DFT results

amorphous In2O3, O atom (neighbours In at 2.10 Å (which has 4 O), In at 2.14 Å (6 O), In at 2.17 Å (5 O), In at 2.52 Å (6 O); 2.51 Å from the defect) at an O vacancy holding one H (charge 0; as H on metal; the missing O was bonded to 3 In; nearest metals In at 1.6 Å, In at 2.1 Å, In at 2.4 Å, In at 3.1 Å and In at 3.8 Å) by LAK on r²SCAN geometries (remark: a learned potential made the glass; this form is never the stable one in HSE06) => s-channel spin population in the atom's projector augmented-wave sphere 0.007 electrons, p spin population ρp inside the atom's PAW sphere 0.060 electrons
orthorhombic IrF6 by optB88-vdW//rev-vdW-DF2 (remark: open d shells are described poorly without a U; on a k-mesh that can miss the band edges) => theoretical energy gap 0.89 eV
the aqueous cleavage of the Ta-O bond of TaO(OH)2-OTaO(OH)2 (a cluster model of Ta2O5) by F⁻, 3 further explicit waters, etchant at 1 mol/L, a path on which the metal first binds the new group by r²SCAN-D4/SMD//B3LYP-D4 (remark: this method missed its lab check; the change with temperature is unreliable; the metal has fewer neighbors than in many solids, so may react far more easily than its film; the metal may hold too few waters; ωB97M-V's barriers on metals are below measured ones; forms with a further bridge, which can be much lower, were left out) => log10 of the reaction rate per bond in 1/s from the Eyring equation at 80 °C with 1 M etchant 4.3
porous low-k organosilicate glass (SiCOH) with two methyl groups per three Si atoms (simulated as Si27C18O45H54), one NH3 molecule by rev-vdW-DF2 on r²SCAN+rVV10 geometries (remark: not checked against measurements; the glass is a bond-switching model; in some cells what the saddle joins is unconfirmed, or one of the path's saddles is unconfirmed, so the barrier may be too low, or a lower path may be missing, or the top is approximate, as no saddle converged) => median permeation activation energy EP (5 cells, maximum along the most favorable pathway through the glass, measured from the free gas) -0.21 eV, median Ea for diffusion (highest transition state on the easiest route through the glass vs. the most stable site, n = 5 cells) 0.21 eV
the gas-phase reaction [AgMe]2 → 2 AgMe by r²SCAN-D4//PBE0-D3(BJ) (remark: not checked against measurements) => enthalpy change of dissociation at 298 K 85.6 kJ/mol
bilayer of a-Al2O3 on top of a-InGaZnO4, In atom (bonded to 4 O at 2.02 to 2.14 Å; 3.1 Å from the defect's centre; 0.7 Å into the amorphous InGaZnO4 from the interface) at an O vacancy with added N (charge +3; spin moment 2 μB; 2.7 Å into the amorphous InGaZnO4 from the interface) in a stack by HSE06 (remark: one small model of the interface; includes a wider rearrangement of the stack; atoms move off their sites) => ground-state intrinsic atomic orbital charge q_IAO of In 1.28 e
cubic ZnSe in F-43m, no. 216, (111) coherent twin boundary, rotation-type twin, free-carrier density 2×10²⁰ e⁻/cm³ by LDA on r²SCAN geometries (remark: not checked against measurements) => fault energy per unit area 11.8 mJ/m²
gaseous FeF2(CO)4, name: tetracarbonyldifluoroiron by ωB97M-V//ωB97X-D3(BJ) (remark: not checked against measurements; a ground state's spin is unsure) => first vertical ionization energy 9.48 eV, adiabatic IP 8.35 eV
cubic Ir in Fm-3m, no. 225, substitutional Os (Ir site) at the 1/2⟨110⟩ dislocation of 60° character, b = 1/2⟨110⟩, ξ ∥ ⟨110⟩, (111) glide plane, defect repeated periodically every 8.1 Å along the line by GGA-PBEsol => dNN(Os) in the bulk 2.69 Å, Löwdin atomic charge on Os (bulk) 0.19 e
calcium-doped TiO2 anatase (1 Ca in place of titanium and 1 vacant oxygen site in 16 formula units), relaxed to zero stress, lowest-energy configuration sampled, SG P1, axes as in ideal anatase, a ≤ b by GGA-PBEsol (remark: not checked against measurements; functionals give different space groups; the cell is polar, so this may be a frozen ferroelectric's response; includes local shifts around the defects) => polarization P from ionic displacements and formal charges 2.0 μC cm⁻²
C2HO4⁻(aq), singlet, protonated at carboxyl O; ligand, in any protonation state: oxalate by ωB97M-V/SMD//B3LYP-D4 with no outer waters => E(HOMO) -9.854 eV, ε_LUMO (orbital may be diffuse) 1.030 eV, solvation energy from a continuum solvent model -257.5 kJ/mol, electric dipole moment μ (centre-of-mass origin) 4.90 D
La,Ta-codoped polar orthorhombic HfO2 (Pca2₁) with 6.25% La and 6.25% Ta on the cation sites, cell and ions relaxed to zero stress, single Hf28La2Ta2O64 SQS cell, single-domain state, 1 along the long axis, 3 along P measured from the fluorite phase by r²SCAN (remark: not checked against measurements) => piezoelectric constant e33 -1.46 C/m2, piezoelectric constant e31 -2.17 C/m2, piezoelectric constant e32 -1.49 C/m2, piezoelectric constant e15 -0.33 C/m2, piezoelectric constant e24 0.65 C/m2
the reaction Ni(iPr-amd)2* → Ni(iPr-amd)* + iPr-amd* on Al/Ni-terminated NiAl(110), iPr-amd: N,N'-diisopropylacetamidinate by RPBE//rev-vdW-DF2 (remark: this method puts whole depositions too far uphill) => reaction energy at infinite separation of the adsorbed species -1.85 eV
production of O2CH⁻ plus Ir(O2CH)2 by dissociative attachment of a free electron to vapor-phase Ir(O2CH)3 by ωB97M-V//ωB97X-D3(BJ) (remark: not checked against measurements) => Eth (thermochemical, 0 K) -0.08 eV
isolated neutral Te–La atom pair, lowest electronic state found, interaction energy divided by the bare nuclear Coulomb repulsion by scalar-relativistic r²SCAN (remark: not checked against measurements; r2SCAN's free La atom has a configuration that isn't the lowest in CCSD(T)) => screening function Φ(R = 1.2 Å) 0.00430, screening function Φ(R = 1.3 Å) 0.00327, screening function Φ(R = 1.4 Å) 0.00247, screening function Φ(R = 1.5 Å) 0.00184, screening function Φ(R = 1.6 Å) 0.00136, screening function Φ(R = 1.8 Å) 0.000683
β-Si3N4(0001) with 6.0 NH2/nm² and 6.0 NH/nm², band of the Mo-C stretch of C bonded to Mo and O (the higher in wavenumber of 2 such; one mode per cell) at the reacting site after the step Mo(CO)6 → Mo(CO)5* + CO, supercell cross-section 1.5 nm² by rev-vdW-DF2 (remark: the product may have lower forms) => average length of the stretching bonds 1.981 Å
cubic TiN in Fm-3m, no. 225, under uniaxial compression along [110], all other stress components relaxed by r²SCAN => true compressive stress at 0.8% compression 3.94 GPa, true compressive stress at 2% compression 10.1 GPa, true compressive stress at 4% compression 20.8 GPa, true compressive stress at 6% compression 32.0 GPa, true compressive stress at 8% compression 44.6 GPa, true compressive stress at 10% compression 59.0 GPa
SiO2 on Si0.5Ge0.5(001) strained to Si, Si dangling bond (backed by two Si and one Ge, a model of the Pb1 centre) near the interface, 1.0 Å into the Si0.5Ge0.5 from interface 1, total charge +1, reaction: Si-H + H on an anion → bare Si + H2 by HSE06 (remark: one path at one site in one model; the reactants have a lower arrangement; the products have a lower arrangement; this method missed its lab check) => ΔE_rxn 0.10 eV
splitting of adsorbed H2 into 2 adsorbed hydrogen atoms on the molybdenum (110) surface carrying 1.7 (CH3)3CN species per square nanometer, cell cross-section 1.75 nm^2 by r²SCAN+rVV10//rev-vdW-DF2 (remark: not checked against measurements) => reaction energy at infinite separation of the adsorbed species -1.27 eV
a-InGaZnO (In:Ga:Zn = 1:4:1), O atom (bonded to 1 In and 2 Ga; 3.64 Å from the defect) at interstitial H (charge -1; as H on metal; nearest metals Zn at 1.6 Å, Ga at 1.8 Å, Ga at 2.7 Å, Ga at 3.4 Å and Ga at 3.4 Å) by HSE06 on r²SCAN geometries (remark: such values missed their lab check; a learned potential made the glass; usually not the lowest form at this charge) => electric quadrupole coupling constant C_Q of the O-17 nucleus 5.70 MHz
α-cristobalite SiO2(101) with 4.9 single silanols per nm², band of the O-H stretch of weakly hydrogen-bonded OH bonded to Si (the lower in wavenumber of 2 such; one mode per cell) at the reacting site before the step O-HfCl3* + N2H4 → O-HfCl2(NHNH2)* + HCl (earlier: HfCl4 binds at O-H and loses Cl as HCl), 1.6 nm² cell by r²SCAN+rVV10 => average length of the stretching bonds 0.969 Å, longitudinal interatomic force constant (Cartesian IFC) of the bond 45.3 eV/Å², H-bond contact distance between H and Cl 2.26 Å
gaseous Co(MeCp)(CO), name: carbonyl(methylcyclopentadienyl)cobalt by ωB97M-V//ωB97X-D3(BJ) (remark: not checked against measurements; the double hybrid and the other functionals disagree; spin-contaminated; an electronic state is unsure) => EA_v 0.34 eV
gas-phase dissociative ionization e⁻ + Sn(OH)(OiPr) → Sn(OH) + OiPr⁺ (rearranged) + 2 e⁻ by ωB97M-V//ωB97X-D3(BJ) (remark: not checked against measurements) => Eth (thermochemical, 0 K) 9.12 eV
SiH2Cl2/In0.5Ga0.5As(110), clean surface, coverage 0.69 per nm², reacted: split into SiH2Cl (on As) and Cl (on Ga), 1 Si-Cl bond opened by RPBE-D3//r²SCAN+rVV10 (remark: the same calculation in r2SCAN+rVV10 missed its lab check; the alloy is an ordered stand-in; other products may be lower) => adsorption energy of the reacted state relative to the gas-phase molecule (negative if exothermic) -1.08 eV